Computed values

Compound  Symmetry  Functional  Result
RhCu  R-3m  r2SCAN meta-GGA  minimum rhodium–copper bond distance d_min 2.61 Å
NbNiGa  P6_3/mmc  r2SCAN meta-GGA  volume 14.2 A^3/atom
NiIrPt2  Cmmm  r2SCAN meta-GGA  calculated E_gap with SO coupling 0.00 eV
ThHfCo2H6  R-3m  r2SCAN meta-GGA  Vzz at the Th nucleus -16.8 ×10²¹ V/m²; ηQ(Th) 0.00; magnitude of CQ(Th) 1262 MHz; highest pure quadrupole resonance frequency of thorium 379 MHz; Vzz at the Hf nucleus 12.1 ×10²¹ V/m²; ηQ(Hf) 0.00